Calculated properties

cubic columbium (space group Im-3m), molybdenum replacing niobium at the pure edge (1/2)⟨111⟩ dislocation, Burgers vector 1/2⟨111⟩, line along ⟨112⟩, glide plane (110), one defect per 8.0 Å of line by DFT (PBEsol) → shortest interatomic distance to Mo in the bulk crystal 2.79 angstrom, Löwdin charge of Mo in the bulk 0.09 e
trigonal trisilicon tetranitride (space group P31c), α-Si3N4-type structure, in tension along [2-1-10], other stresses relaxed by DFT (PBEsol) → σ_true at 15% tensile strain 43.3 GPa, σ_true at 17.5% tensile strain 47.3 GPa, σ_true at 18.1% tensile strain 47.2 GPa, σ_true at 18.8% tensile strain 46.2 GPa, σ_true at 19.1% tensile strain 45.6 GPa, σ_true at 20% tensile strain 25.9 GPa
cubic diindium trioxide, complex of magnesium incorporated on the indium sublattice and silicon incorporated on the indium sublattice (Mg(In)–Si(In)), charge +1, spin 1/2, on the In site with 6 O at a mean 2.18 Å and the In site with 6 O at a mean 2.19 Å, about C1 symmetry, nucleus: In with 6 O at 2.13 to 2.34 Å, 2.13 Å from the atom with the most spin by HSE06 hybrid DFT (remark: a lower, rearranged state exists) → indium-115 quadrupole coupling constant eQV_zz/h 73.6 MHz, quadrupolar asymmetry parameter η_Q 0.62, spin density integrated over the atom's Voronoi cell -0.009 electrons, s-orbital spin population in the atom's PAW sphere -0.005 electrons, site-projected net spin of p character (PAW sphere) -0.008 electrons, d contribution to the site's PAW-sphere spin magnetisation -0.001 electrons
Al–ligand bond scission on Al-terminated Ni₂Al₃(10-11) (Al(N(CH₃)₂)Cl₂* → AlCl₂* + N(CH₃)₂*) by rev-vdW-DF2 → r(Al···N) of the scissile bond in the transition structure 3.34 angstrom, imaginary frequency of the transition state (magnitude, rigid slab) 93 1/cm, net adsorbate charge at the transition state from Bader analysis -1.56 e, zero-point energy contribution to the forward activation barrier -0.07 eV
diamond-cubic Ge (space group Fd-3m), B on Ge's site next to S on Ge's site, net spin 0 μB at charge +1 and 1 μB at charge 0 by HSE06 hybrid DFT → (0/+1) CTL above the VBM 0.39 eV, donor ionization energy (0/+1) 0.40 eV
Si vacancy with extra H near the interface of a-SiO₂ deposited on a-InGaZnO₄, 1.8 Å into the amorphous SiO2 from interface 1 by HSE06 hybrid DFT (remark: one site in one model; includes a wider rearrangement of the stack; an unsure charge correction; the passivant doesn't stay bonded at the defect; the defect moves or rebonds away from this site; not checked against measurements) → binding energy with respect to atomic H (positive = exothermic binding), q = -2 → -2 3.39 eV, energy required to remove the H atom to a free atom, with the Fermi level at the CBM of amorphous InGaZnO₄ 4.45 eV
O-modified Al(110) (8.9 O nm⁻² added to the bare surface), recoil ejection of O from the surface, kick along the outward normal to the O atom, which has 2 O-Al bonds to the surface and is outermost, 0.90 nm² cell at 0 K, one trajectory after a recoil of 11.0 eV by r2SCAN molecular dynamics → backward pull on the O atom 4.78 fs into the trajectory 4.88 eV/Å, backward pull on the O atom 10.17 fs into the trajectory 5.84 eV/Å, backward pull on the O atom 15.67 fs into the trajectory 4.13 eV/Å, backward pull on the O atom 23.82 fs into the trajectory 1.93 eV/Å, backward pull on the O atom 33.53 fs into the trajectory 1.62 eV/Å, backward pull on the O atom 45 fs into the trajectory 1.16 eV/Å
sinoite (disilicon dinitride oxide), nickel incorporated on the silicon sublattice (Ni(Si)), charge -2, spin 1, about C1 symmetry, nucleus: Si with 1 O at 1.57 Å and 3 N at 1.74 to 1.75 Å, 3.06 Å from the atom with the most spin by DD-PBE0 on HSE06 geometries → spin density integrated over the atom's Voronoi cell 0.004 electrons
Si on Mo's site in a stack of monoclinic HfO2(010) between Mo(110) electrodes, in the electrode's outer plane at interface 1, at a site bonded to 10 Mo + 1 O, 9.4×10¹³ per cm² by r2SCAN meta-GGA (remark: one site in one model; not checked against measurements) → formation energy at the electrode's Fermi level (against Si and bcc Mo) -0.40 eV
hydrogen abstraction from H₂O* by hfac* yielding OH* and Hhfac* on the (100) face of iridium, Hhfac: hexafluoroacetylacetone (enol), hfac: hexafluoroacetylacetonate by RPBE//rev-vdW-DF2 (remark: a lower minimum lies just before the saddle) → ΔE‡ from the separately adsorbed reactants 0.32 eV
otherwise H-passivated (110) surface of Si, band of the Si-Si stretch of SiH3 bonded to Si (mixed with the motion of the slab's own bonds; one mode per cell) at the reacting site after the step SiH3CH3(g) → SiH3* + CH3* (at two bonded surface atoms (bare Si and bare Si)), 1.3 nm² cell by rev-vdW-DF2 (remark: the product may have lower forms; less sure, as it couples to atoms that were held) → harmonic frequency 438 1/cm
free-standing (101) slab of polar orthorhombic (Pca21) HfO₂ with 10 cation layers, polar axis c, bare by r2SCAN+rVV10 (remark: not checked against measurements; it may have no barrier to the lower form; only metastable) → separation of cation layers 1 and 2 (layer 1 at the face with positive polarization charge) 1.359 angstrom, separation of cation layers 2 and 3 (layer 1 at the face with positive polarization charge) 2.025 angstrom
GeO₂(110) (rutile, initially clean) following 1:2 O-to-F exchange of 0.9 O/nm², reaction O(surface) + F2(g) → 2 F(surface) + 1/2 O2(g), 1.07 nm² cell by rev-vdW-DF2//r2SCAN+rVV10 (remark: not checked against measurements; sensitive to the slab's thickness) → integral reaction energy at this coverage, averaged from zero coverage -4.34 eV
amorphous InGaO_x (In/Ga = 3/1), O atom (neighbours Ga at 1.91 Å (which has 4 O), Ga at 2.03 Å (5 O), In at 2.31 Å (6 O), In at 2.34 Å (5 O); 2.53 Å from the defect) at an O vacancy holding one H (charge +1; as H on metal; the missing O was bonded to 3 In and 1 Ga; nearest metals In at 2.0 Å, In at 2.1 Å, Ga at 2.1 Å, In at 2.7 Å and Ga at 3.7 Å) by r2SCAN meta-GGA (remark: not checked against measurements; a learned potential made the glass; without the cell's charged background, about 0.2 eV higher per unit of positive charge; with the core hole its sign may differ) → initial-state O 1s core-level binding energy shift relative to the O average in the defect-free film 0.62 eV, initial-state oxygen 1s core-electron binding energy minus that of the same atom without the defect 0.41 eV
amorphous InZnO_x (In/Zn = 1/3), O atom (bonded to 1 In and 3 Zn; 3.72 Å from the defect) at interstitial H (charge -1; as a hydroxyl; nearest metals Zn at 2.3 Å, Zn at 2.4 Å, Zn at 2.5 Å, Zn at 2.5 Å and Zn at 2.5 Å) by r2SCAN meta-GGA (remark: not checked against measurements; a learned potential made the glass; it may ionize in a larger cell; metals trap two of the electrons, and in HSE06 such forms are almost never as stable as charge +1; without the cell's charged background, about 0.2 eV higher per unit of positive charge; with the core hole its sign may differ) → initial-state O 1s core-level binding energy shift relative to the O average in the defect-free film 0.14 eV, initial-state oxygen 1s core-electron binding energy minus that of the same atom without the defect 0.27 eV
fivefold site of GaF₃(01-12), reaction Ga(N2H4)2* + 3 F* → Ga vacancy + GaF3(N2H4)2(g) at a top Ga atom (originally bonded to 5 F), 2.01 nm² cell by HSE06-D3(BJ)//r2SCAN+rVV10 (remark: not checked against measurements; a state may be metastable) → desorption energy (E_des) of the etch product 5.33 eV
bond-breaking step that turns adsorbed CHCC into adsorbed CCC plus hydrogen adatom on Co/Si-terminated CoSi₂(110) by optB88-vdW//rev-vdW-DF2 (remark: not checked against measurements) → ΔE_r (each adsorbed species calculated separately) 0.88 eV
reaction Rh(CH2CHCHCH2)(Cp)* → Rh(cyclo[CCHCHCHCH])(CH2CHCHCH2)* + H* on Rh(111) precovered with 1.9 (Cp) per nm², 1.57 nm² cell by harmonic transition-state theory on RPBE//rev-vdW-DF2 (remark: an adsorbate's ring lies on the surface, and has nearly left its metal; an adsorbed state may be short-lived; may be too fast, as any rise to the separated fragments isn't counted; the reactant is unbound in this method, so this means little) → log10(k_f/s⁻¹) at 200 °C 7.1, log10(k_f/s⁻¹) at 300 °C 8.1, log10(k_f/s⁻¹) at 400 °C 8.8
cubic diamond (carbon), substitutional molybdenum (Mo(C)), charge -1, spin 1/2, about D2d symmetry, nucleus: C with 4 C at 1.50 to 1.56 Å, 2.57 Å from the atom with the most spin, mean of 4 alike by r2SCAN on HSE06 geometries → spin density integrated over the atom's Voronoi cell 0.023 electrons
orthorhombic Hf₀.₅Zr₀.₅O₂(100) slab supported on non-crystalline SiO₂, O atom (bonded to 3 Si at 1.69 to 1.78 Å; 4.2 Å from the defect's centre; 6.3 Å into the amorphous SiO2 from the other interface) at an O vacancy (charge +2; 3.0 Å into the amorphous SiO2 from the interface) in a stack by PBEsol ΔSCF on HSE06 geometries (remark: atoms' shifts narrowly missed their lab check; one small model of the interface; the alloy is an ordered stand-in) → O 1s CLS vs. the same atom with the defect absent 3.16 eV, contribution of initial-state effects to the oxygen 1s XPS shift compared with the same atom without the defect 3.45 eV, O 1s chemical shift due to final-state effects, relative to the same atom in the defect-free system -0.29 eV
orthorhombic dinickel silicide (space group Pnma), cadmium incorporated on the silicon sublattice (Cd(Si)) by RPBE on r2SCAN geometries (remark: not checked against measurements) → Cd impurity formation energy, referenced to bulk Cd and bulk Si 2.10 eV
amorphous indium gallium zinc oxide with an atomic ratio of In:Ga:Zn = 4:1:1, O atom (bonded to 1 In, 1 Ga and 1 Zn; to 2 In, 1 Ga and 1 Zn without the defect; 1.79 Å from the defect) at an O vacancy (charge +2; the missing O was bonded to 3 In and 1 Ga; nearest metals Ga at 2.3 Å, In at 2.6 Å, In at 2.6 Å, In at 2.6 Å and Zn at 2.7 Å) by r2SCAN meta-GGA (remark: such values missed their lab check; a learned potential made the glass) → ¹⁷O quadrupole coupling C_Q (eQV_zz/h) -3.37 MHz, η_Q 0.55
HfZrO4 (space group Pc), Si on Hf's site next to a vacancy of O, polar orthorhombic phase, Hf and Zr in alternate (001) planes, charge -1, spin 1/2, on the O site with 2 Hf and 1 Zr at a mean 2.11 Å, about C1 symmetry, nucleus: Zr with 7 O at 2.09 to 2.29 Å, 3.12 Å from the atom with the most spin by HSE06 hybrid DFT → ⁹¹Zr quadrupole coupling constant C_Q 18.5 MHz, quadrupolar asymmetry parameter η_Q 0.73, spin density integrated over the atom's Voronoi cell 0.088 electrons, s-orbital spin population in the atom's PAW sphere 0.006 electrons, site-projected net spin of p character (PAW sphere) 0.001 electrons, d contribution to the site's PAW-sphere spin magnetisation 0.057 electrons
clean (110) AlAs, reaction Si2H6(g) → SiH3* + SiH3* (dissociative adsorption; SiH3 goes to the Al atom and SiH3 to the As atom) at two bonded surface atoms (bare Al and bare As), 1.36 nm² cell by transition-state theory on rev-vdW-DF2//r2SCAN+rVV10 (remark: r2SCAN+rVV10 missed its lab check on barriers) → log10 reaction rate (s⁻¹ per free site, from the gas, 1 Torr, 400 °C) -2.9, log10 reaction rate (s⁻¹ per free site, from the gas, 1 Torr, 550 °C) -2.0, log10 reaction rate (s⁻¹ per free site, from the gas, 1 Torr, 700 °C) -1.3, common logarithm of the rate coefficient in s⁻¹ for reaction from the adsorbed state at T = 400 °C 3.3, common logarithm of the rate coefficient in s⁻¹ for reaction from the adsorbed state at T = 550 °C 5.0, common logarithm of the rate coefficient in s⁻¹ for reaction from the adsorbed state at T = 700 °C 6.2
In at the Ir(111)/TiN(111) coincidence interface with Ti-terminated TiN, one solute atom per 1.02 nm², matched at 16:13 surface cells, rotated by 13.9°, TiN strained by 0.8% and 0.8% by r2SCAN meta-GGA (remark: not checked against measurements; an idealized interface, with no sites tried inside the TiN) → ΔE_seg for the most stable segregation site, bulk Ir substitutional reference (negative = attractive) -0.41 eV
organosilicate glass (SiCOH) with CH3/Si = 1/3 (Si₃₀C₁₀O₅₅H₃₀ model), one NH3 molecule, at one cell's bottleneck, centred 1.11 Å from the nearest atom of the undisturbed glass, closest contact H to H 2.08 Å by r2SCAN+rVV10 (remark: not checked against measurements; the glass is a bond-switching model; a lower path may be missing; the top is approximate, as no saddle converged) → percolation barrier for permeation through the glass, measured from the free gas 0.23 eV, diffusion activation energy E_D (maximum along the most favourable pathway through the glass, measured from the most stable site) 0.77 eV, ZPVE contribution to the permeation energy barrier 0.08 eV
F-bearing amorphous SiO₂, rearranged, one impact of a neutral 35 eV Ar atom, incident along the normal, aimed at a point 0.1 Å from the highest atom, which is F, on a line that passes 0.10 Å from F 0.8 Å above the top and 1.02 Å from Si 0.4 Å below the top, slab at 0 K, at the moment of the greatest force on the projectile by r2SCAN molecular dynamics (remark: the total energy wasn't well conserved; one trajectory, not a mean; a learned potential made the glass) → instantaneous projectile kinetic energy 13.84 eV
hydroxylated α-Al₂O₃(0001), with 15.3 bridging OH per nm², reaction O-H* + In(acac)3 → O-In(acac)2* + Hacac (first ligand exchange), 1.37 nm² cell by rev-vdW-DF2//r2SCAN+rVV10 (remark: not checked against measurements) → initial-state adsorption energy ΔE_ads (negative if energetically favourable) -1.72 eV, E(separated products) − E(separated reactants) -0.41 eV, ΔE from infinitely separated reactants to infinitely separated products for the best of the sites tested -0.88 eV, reaction energy ΔE_r before product desorption, referenced to the separated reactants -0.76 eV, desorption energy of the gaseous byproduct 0.35 eV
the reaction HCHO* → CH2* + O* on Mo(110) precovered with 10.7 F per nm², 1.12 nm² cell by rev-vdW-DF2 (remark: the layer has a lower arrangement that the search missed; the layer rearranges into a higher form than its reference, and a lower one may exist) → r(C···O) of the scissile bond in the transition structure 1.87 angstrom, imaginary frequency of the transition state (magnitude, rigid slab) 513 1/cm, net adsorbate charge at the transition state from Bader analysis -1.05 e, zero-point energy contribution to the forward activation barrier -0.06 eV
amorphous In-Zn oxide (In:Zn = 2:1), hydroxyl's H at two interstitial H from a split H2 (charge 0) by HSE06 on r2SCAN geometries (remark: such values missed their lab check, which had only other elements; a learned potential made the glass) → site-averaged ²H NMR quadrupolar coupling magnitude C_Q (4 sites) 0.216 MHz, ²H C_Q magnitude (min. of 4 sites) 0.173 MHz, ²H nuclear quadrupole coupling constant C_Q (absolute value, maximum over 4 sites) 0.272 MHz, ²H C_Q magnitude std. dev. (1σ, 4 sites) 0.041 MHz
SiH₂ClCH₃ + BH₃ → SiH₃Cl + BH₂CH₃ (gas-phase ligand exchange) by r2SCAN-D4//ωB97X-D3(BJ) (remark: not checked against measurements) → Δ‡H at 298 K (singlet PES, referenced to separated reactants) 35.7 kJ/mol
amorphous Ga-Zn oxide (Ga:Zn = 2:1), O atom (neighbours Ga at 1.81 Å (which has 4 O), Ga at 1.85 Å (4 O), Zn at 2.00 Å (4 O)), defect-free, quenched sample 7, 1 eV broadening, energy scale calibrated to ZnO's measured peak by LAK with a full core hole on r2SCAN geometries (remark: not checked against measurements; a learned potential made the glass) → O K-edge absorption cross section at the 1st of 3 peaks 1.10 Mb, O K-edge absorption cross section at the 2nd of 3 peaks 0.66 Mb, O K-edge absorption cross section at the 3rd of 3 peaks 0.36 Mb